Computed values

tetragonal ordered SrSe₀.₅S₀.₅ (space group P4/mmm, No. 123), (110) facet, 6.2 Å thick film by PBE+D3(BJ) → E_vac − E_CBM 1.92 eV
Sc2InAl3N6 (space group P31m), Ge substituting for N (next to 3 Al and 1 In), 1 in 18 by MACE-MPA-0 (machine-learned potential) → substitution energy 4.16 eV
rhombohedral ordered Mg₀.₅Zn₀.₅O (space group R3̄m, No. 166), (112̄0) facet, 6.1 Å thick film by GGA-PBE → average nearest-neighbor distance ⟨d_NN⟩ 2.011 Å, distance between the top and bottom atomic planes of the slab 4.484 Å, closest atom–atom distance 1.992 Å
rhombohedral MgZnHf₂O₆ (magnesium zinc hafnium oxide) (space group R3, No. 146) by r²SCAN (remark: doubtful) → average nearest-neighbor distance ⟨d_NN⟩ 2.020 Å
BaNCSI (space group P21/m) by GLLB-SC → calculated bandgap 5.19 eV
4H hexagonal Ag, (0001) facet, 16.9 Å thick film by GGA-PBE (remark: doubtful: the k-mesh, or the interpolation on it, may be too coarse) → work function φ 4.38 eV; vs experimental value: Ag (Fm-3m): work function = 4.26 eV (flagged relatively uncertain, photoemission)
B4N2PAs (space group P3m1), (11-20) surface, 4.4 Å film by SevenNet-0 (machine-learned potential) → surface formation energy -0.06 J/m²
hexagonal intermetallic YAuZn₄ (space group P6/mmm, No. 191), (112̄0) facet, 8.8 Å thick film by GGA-PBE → calculated bandgap 0.00 eV